Within r²SCAN, the (011) surface plane of Na3AgCd2Bi2O (Immm) is found to have an E_surf of 0.41 J/m².
The (10-10) surface of KClF6 (R-3) was studied in r²SCAN, where its E_surf equals 0.10 J/m².
The (001) surface plane of tetragonal SrZrO3 (I4/mcm) was studied in r²SCAN, where its E_surf equals 1.28 J/m².
The (100) surface plane of ordered Cd0.5Zn0.5Te (I-42d) was studied in r2SCAN+rVV10, where its E_surf equals 0.50 J/m².
Within r2SCAN+rVV10, the (10-1) surface of Fr3NaPt2BiSb3 (Pm) (remark: may be polar) is found to have an E_surf of 0.27 J/m².
Within r²SCAN, the (110) surface plane of Fe3Ge (I4/mmm) is found to have an E_surf of 1.94 J/m².
Within r²SCAN, the (043) surface plane of HfTi10MnB24 (Cmmm) is found to have an E_surf of 3.07 J/m².
Within r²SCAN, the (100) surface plane of Ag3Sn2Ge3P6 (I-43m) (remark: may be polar) is found to have an E_surf of 0.82 J/m².
Within r²SCAN, the (301) surface plane of Pa2Se3 (Pnma) is found to have an E_surf of 0.79 J/m².
The (110) surface plane of Cu2ScAlCr8S16 (P-4m2) was studied in r²SCAN, where its E_surf equals 0.61 J/m².
Within r²SCAN, the (100) surface plane of CaY2O4 (Fd-3m) is found to have an E_surf of 1.08 J/m².
In experiments on Al2O3 (phase not stated), the mean surface energy is 0.905 J/m² (polycrystal). Within r²SCAN, the (102) surface plane of Al2O3 (Pna21) is found to have an E_surf of 1.84 J/m².
Within r2SCAN+rVV10, the (01-11) surface plane of Au2Sn3S4 (R-3m) (remark: perhaps lowered by a distortion) is found to have an E_surf of 0.20 J/m².
Within r²SCAN, the (131) surface of B4C (Cmc21) (remark: may be polar) is found to have an E_surf of 3.46 J/m².
The (010) surface plane of LuCr4Si2 (Pnnm) was studied in r²SCAN, where its E_surf equals 1.94 J/m².
The (20-21) surface plane of InZr3F13 (P-3m1) was studied in r2SCAN+rVV10, where its E_surf equals 0.39 J/m².
Within r²SCAN, the (231) surface plane of Fe9Co4 (I4/m) is found to have an E_surf of 2.68 J/m².
The (001) surface plane of V5B2As (I4/mcm) was studied in r²SCAN, where its E_surf equals 2.43 J/m².
Within r2SCAN+rVV10, the (10-11) surface plane of TlSbS2 (R-3m) is found to have an E_surf of 0.37 J/m².
Within GGA-PBEsol, the (001) surface of CrAl4C4 (P21/m) is found to have an E_surf of 1.16 J/m².
Within r²SCAN, the (010) surface plane of Mn2IrPd2 (Cmmm) is found to have an E_surf of 1.60 J/m².
Within r2SCAN+rVV10, the (111) surface plane of TaMnFe2OsGe (Cmc21) is found to have an E_surf of 2.61 J/m².
The (0001) surface plane of U5Co3Ni (P3m1) was studied in r²SCAN, where its E_surf equals 1.50 J/m².
The (211) surface plane of Nb6BiSb (Pm-3) was studied in r²SCAN, where its E_surf equals 1.93 J/m².
Within r²SCAN, the (10-11) surface plane of Hf2ZrNi9 (P63/mmc) (no spin) is found to have an E_surf of 2.49 J/m².
The (001) surface plane of Sc2Cr3O6(O2)3 (P1) was studied in r²SCAN, where its E_surf equals 0.04 J/m².
Within r²SCAN, the (211) surface of Al2SiSe (I-42d) is found to have an E_surf of 0.85 J/m².
The (100) surface plane of Nb2VSe8S (P21/m) was studied in r2SCAN+rVV10, where its E_surf equals 0.32 J/m².
Within GGA-PBEsol, the (001) surface of FeNiAs (P4/nmm) is found to have an E_surf of 1.01 J/m².
Within r²SCAN, the (001) surface of Fe4Rh3Pd (P4/mmm) is found to have an E_surf of 1.97 J/m².
Within r²SCAN, the (112) surface plane of MgCoNi (Imma) is found to have an E_surf of 1.90 J/m².
The (11-28) surface plane of La2PdAs2 (P63/mmc) was studied in r²SCAN, where its E_surf equals 0.99 J/m².